Computed values

## Ta5Ga2C3 (R-3m)
r²SCAN results
mass per unit volume: 13.26 g/cm3
E_compound − E_competing phases: 0 meV/atom
cohesion energy: 7.41 eV per atom
density of states at the Fermi level: 0.20 per eV per atom

## Sc3GaO6 (P1), neutral oxygen vacancy (VO)
r²SCAN results
vacancy-induced change in total magnetic moment: 0.00 Bohr magnetons